FeNiB2 (I-4m2) was studied in LDA, where its net spin moment equals 0.2 Bohr magnetons per atom.